compound; space group; system; theory; remark; substitution energy [eV]
ordered Ta₀.₅Nb₀.₅C; P3̄m1, no. 164; chlorine atom occupying a carbon lattice site (next to 4 Nb and 1 Ta), 1/16 substitution; optB88-vdW; doubtful: it includes the strain energy of another functional's geometry; 2.5
Be₁₂Ti; I4/mmm, no. 139; magnesium atom occupying a titanium lattice site, 1/4 substitution; PET-MAD-S 1.6 (machine-learned potential); -; 2.3
CsCl-type InRh; Pm3̄m, no. 221; germanium atom occupying an indium lattice site, 1/16 substitution; PBEsol; -; 0.4
Mg₃RuZn₈; P3m1, no. 156; copper atom occupying a magnesium lattice site (next to 1 Mg, 3 Ru and 12 Zn), 1/9 substitution; r²SCAN+SOC; -; 1.0
Sr4In2N; I41/amd; B substituting for N, 1 in 4; LDA; doubtful: it includes the strain energy of another functional's geometry; 5.7
BaGa₃Pt; C2/c, no. 15; lithium atom occupying a gallium lattice site (5-fold site), 1/18 substitution; PBEsol; -; 0.9
PtS (platinum(II) sulfide); P4₂/m, no. 84; sodium atom occupying a platinum lattice site (site 1 of 3), 1/16 substitution; r2SCAN; -; 0.5
MoSe₈VW₂; Pmm2, no. 25; antimony atom occupying a tungsten lattice site (site 2 of 2), 1/4 substitution; r2SCAN; doubtful: it includes the strain energy of another functional's geometry; 4.4
RbCuO; I4/mmm; Cd substituting for Cu, 1 in 12; PBEsol; -; 1.1
ordered Mg₂.₅Zn₀.₅Ag; Pbam, no. 55; nickel atom occupying a zinc lattice site, 1/4 substitution; SevenNet-l3i5 (machine-learned potential); -; -0.3
Sc2Rh5GaB2; P4/mbm; Al substituting for B, 1 in 8; MS-B86bl; doubtful: it includes the strain energy of another functional's geometry; 0.8
TaZn2; P63/mmc; Hg substituting for Zn (6-fold site), 1 in 24; MACE-MPA-0 (machine-learned potential); -; 1.2
Al₅As₅GaSb; P3m1, no. 156; tellurium atom occupying an antimony lattice site, 1/4 substitution; r²SCAN+rVV10; doubtful; 0.2
Ge₂Si₉Sn; Cm, no. 8; bismuth atom occupying a tin lattice site, 1/4 substitution; MACE-MPA-0 (machine-learned potential); -; 0.8
BaGe₂PdRh; I4̄m2, no. 119; gold atom occupying a palladium lattice site, 1/5 substitution; rev-vdW-DF2; doubtful: it includes the strain energy of another functional's geometry; 0.8
FeSi (iron monosilicide); Pm3̄m, no. 221; gallium atom occupying an iron lattice site, 1/16 substitution; SevenNet-l3i5 (machine-learned potential); -; 3.0
CuNiTiZn; F4̄3m, no. 216; iron atom occupying a copper lattice site, 1/8 substitution; PBEsol; -; -0.4
Ge₄Rh₅Sr₂; Fmmm, no. 69; tin atom occupying a germanium lattice site, 1/12 substitution; HSE06; -; 0.1
ordered Sc₀.₈₇₅Ga₀.₁₂₅N; C2/m, no. 12; oxygen atom occupying a nitrogen lattice site (site 2 of 4), 1/24 substitution; SevenNet-l3i5 (machine-learned potential); -; -3.2
fluorite-type PtSn₂; -; indium atom occupying a platinum lattice site, 1/8 substitution; PBEsol; doubtful; 2.4
zinc blende mercury sulfide; -; chlorine atom occupying a sulfur lattice site, 1/16 substitution; vdW-DF-cx; doubtful: it includes the strain energy of another functional's geometry; 0.2
Cu₃La₂PdSn₄; C222, no. 21; aluminum atom occupying a tin lattice site (site 2 of 3), 1/12 substitution; SevenNet-0 (machine-learned potential); -; 0.0
TiTe (titanium monotelluride); Pnma, no. 62; bromine atom occupying a tellurium lattice site, 1/16 substitution; PBEsol; -; 0.4
Ir₂Ta; Pnma, no. 62; titanium atom occupying a tantalum lattice site, 1/8 substitution; r2SCAN; -; -0.5